Simulation summary

Compound; Space group; System; Method; Result; experiment
Pt3Pa; P63/mmc, no. 194; -; r2SCAN meta-GGA; "density 18.84 g/cm3; cohesive energy 6.95 eV/atom; total density of states (TDOS) at E_F 0.43 per eV per atom"; -
Ga4Ta5U; P4/m, no. 83; -; r2SCAN meta-GGA; "density 13.54 g/cm3; energy above the lowest-energy combination of other phases 185 meV/atom; cohesive energy 5.82 eV/atom; total density of states (TDOS) at E_F 0.58 per eV per atom"; -
K3NaFeCl6; C2/m; -; r²SCAN+U+rVV10; "density 1.54 g/cm3; energy above the lowest-energy combination of other phases 125 meV/atom"; K3NaFeCl6 (rinneite, R-3c): density 2.35 g/cm³ (specific gravity)
In3NaAs2Te2; Pmc21, no. 26; -; r²SCAN+rVV10; "density 4.96 g/cm3; cohesive energy 3.04 eV/atom"; -
Ga2TiSc; Fm-3m, no. 225; -; r2SCAN meta-GGA; "density 5.58 g/cm3; energy above the lowest-energy combination of other phases 123 meV/atom; cohesive energy 4.08 eV/atom; total density of states (TDOS) at E_F 0.48 per eV per atom"; -
Mo2V3Fe3O18; P21/m, no. 11; -; r2SCAN meta-GGA; "density 2.69 g/cm3; energy above the lowest-energy combination of other phases 24 meV/atom; cohesive energy 5.59 eV/atom"; -
Be2BaAs2; I4/mmm, no. 139; non-spin-polarized; DFT (PBE); "density 5.10 g/cm3; cohesive energy 3.68 eV/atom"; -
TlCdLa; P63mc, no. 186; -; DFT (PBE); "density 8.70 g/cm3; energy above the lowest-energy combination of other phases -26 meV/atom; cohesive energy 2.74 eV/atom; total density of states (TDOS) at E_F 0.14 per eV per atom"; -